{"compound": "orthorhombic CeCu2Si", "space_group": "Cmcm", "method": "r2SCAN", "magnetic moment per atom [μB per atom]": 0.0}
{"compound": "tetragonal Ag16BiGa7Al8Se32", "space_group": "I-4", "method": "HSEsol", "magnetic moment per atom [μB per atom]": 0.0}
{"compound": "trigonal BaGe4O9 (barium tetragermanate)", "space_group": "P321", "method": "r2SCAN", "magnetic moment per atom [μB per atom]": 0.0}
{"compound": "tetragonal BaRu2B2", "space_group": "I4/mmm", "method": "r2SCAN", "magnetic moment per atom [μB per atom]": 0.0}
{"compound": "monoclinic CuSi31B16P16", "space_group": "C2", "method": "r2SCAN", "remark": "the magnetic order is undecided", "magnetic moment per atom [μB per atom]": 0.0}
{"compound": "orthorhombic TiNb3C4", "space_group": "Cmmm", "method": "r2SCAN", "magnetic moment per atom [μB per atom]": 0.0}
{"compound": "Mg4Te3Se", "space_group": "Pm-3m", "method": "r2SCAN", "magnetic moment per atom [μB per atom]": 0.0}
{"compound": "Ba5Y8Zn4O21", "space_group": "I4/m", "method": "r²SCAN+rVV10", "magnetic moment per atom [μB per atom]": 0.0}
{"compound": "příbramite (CuSbSe2)", "space_group": "Pnma", "method": "r²SCAN+D4", "magnetic moment per atom [μB per atom]": 0.0}
{"compound": "Sr3CuAu2", "space_group": "Cmcm", "method": "r²SCAN+rVV10", "magnetic moment per atom [μB per atom]": 0.0}
{"compound": "tetragonal LaCoSi", "space_group": "P4/nmm", "method": "rev-vdW-DF2", "remark": "the magnetic order is undecided", "magnetic moment per atom [μB per atom]": 0.0}
{"compound": "tetragonal CaCdO2", "space_group": "P4/mmm", "method": "r²SCAN+rVV10", "magnetic moment per atom [μB per atom]": 0.0}
{"compound": "Li4Cu3Mn3Sb2O16", "space_group": "Cm", "method": "r2SCAN", "remark": "the magnetic order is undecided", "magnetic moment per atom [μB per atom]": 0.0}
{"compound": "Sm2Mo3O12", "space_group": "C2/c", "method": "r2SCAN", "remark": "4f moments left out", "magnetic moment per atom [μB per atom]": 0.0}
{"compound": "trigonal Mg5O(OH)8", "space_group": "P-3m1", "method": "r²SCAN+rVV10", "magnetic moment per atom [μB per atom]": 0.0}
{"compound": "La3SnN2", "space_group": "P63/mmc", "method": "r2SCAN", "magnetic moment per atom [μB per atom]": 0.0}